Calculated properties

compound & space group & method & interband ε2 (3 eV) & interband ε2 (5 eV) \\
\hline
Ba$_3$In$_3$Zn$_2$ & C2/m, monoclinic & r2SCAN & 8.7 & 3.5 \\